Computed values

compound; space group; functional; remark; formation energy [eV/atom]
Hf2Ti3VIn2C2; Fmmm; vdW-DF2; -; -0.4
TiTa2NbC2; Pm; TM; doubtful: it includes the strain energy of another functional's geometry; -0.7
Pb3Zr2HfO9; P3m1; HSE06; -; -2.6
Cs2Ag2TiS4; C222; r2SCAN; -; -1.2